Computed values

At the HSE06 ΔSCF on r²SCAN+rVV10 geometries level, a C atom (bonded to 3 H and C; one of 4 alike) of intact adsorbed Hf(OEt)4 on amorphous SiO2 with 4.1 Si-CH3 per nm² (coverage 0.34 per nm²) (remark: not checked against measurements; one small patch, and a learned potential made the glass) shows a core-level C 1s binding-energy shift (relative to C bonded to 3 H and C in gaseous Hf(OEt)4) of -0.97 eV. According to ωB97M-V/SMD//B3LYP-D4, the wet-etch step in which aqueous F⁻ breaks the Ti-N bond of Ti(OH)$_3$-NHTi(OH)$_3$ (a surface cluster model of surface-oxidized titanium nitride) (3 further explicit waters, etchant at 1 mol/L, a path on which the metal first binds the new group) (remark: this method missed its lab check; includes the metal's uptake of water; the metal may hold too few waters; forms with a further bridge, which can be much lower, were left out) has an electronic energy of the product complex relative to the isolated reactants of -183.1 kJ/mol. According to rev-vdW-DF2, the reaction AlH(iPr-amd)* → AlH* + iPr-amd* on Co(0001) (iPr-amd: N,N'-diisopropylacetamidinate) has a ΔZPE‡ (forward) of -0.03 eV. At the rev-vdW-DF2 level, atomic Ir bound to the boron-modified Ir(111) surface (23.3 B adatoms per nm²) (1.03 nm² cell) (remark: the search may have missed a lower arrangement of the layer) shows a nearest surface B distance from adsorbate Ir of 2.13 angstrom and a nearest-neighbor distance from adsorbate Ir to surface Ir of 2.61 angstrom. According to ωB97M-V/SMD//B3LYP-D4, the aqueous cleavage of the Si-N bond of Si(CH3)3-NHSiH3 (a cluster model of SiCN) by HO2⁻ (keeping its O-O bond) (3 further explicit waters, etchant at 1 mol/L, direct path with no adduct) (remark: this method missed its lab check; ωB97M-V's Si-N barriers are far below those from measured etch rates) has an activation free energy at 25 °C (largest rise from the reactants or any earlier minimum) of 81.7 kJ/mol, a log10 k (Eyring, per bond, k in s⁻¹, 25 °C, 1 M etchant) of -1.5 and an Eyring log(k$_2$/M⁻¹ s⁻¹) per bond at 25 °C and infinite dilution of -1.5. According to r²SCAN+rVV10 on r²SCAN geometries, an excess Sr atom dissolved in OSG (SiCOH) with 1 methyl : 3 Si (charge +2, mean over cells) (remark: not checked against measurements; the glass is a bond-switching model) has an E$_m$ (10 Å, from lowest-energy site) of 1.25 eV. At the harmonic transition-state theory on r²SCAN+rVV10//rev-vdW-DF2 level, SiH$_2$I$_2$(ads) → SiHI$_2$(ads) + H(ads) on Si-terminated CoSi$_2$(111), acac-precovered at 3.4 nm⁻² (1.49 nm² cell, acac: acetylacetonate) (remark: the same calculation in rev-vdW-DF2 missed its lab check on clean surfaces' barriers; the surface itself rearranges; the layer rearranges into a lower form than its reference; the layer has a lower arrangement that the search missed; counts from the reactant's rearranged layer; the top may be too high, as its layer is in a higher form than the reactant's) shows a decadic logarithm of the forward rate coefficient in s⁻¹ at 200 °C of -10.7, a decadic logarithm of the forward rate coefficient in s⁻¹ at 300 °C of -6.7 and a decadic logarithm of the forward rate coefficient in s⁻¹ at 400 °C of -3.8. At the PBEsol on HSE06 geometries level, Sb on La's site in hexagonal La2O3 (P-3m1) (charge -1, spin 1/2, about Cs symmetry) (remark: this charge is never the stable one) shows a N↑ − N↓ summed over all La atoms of 0.15 electrons, a N↑ − N↓ summed over all O atoms of 0.43 electrons and a N↑ − N↓ summed over all Sb atoms of 0.41 electrons.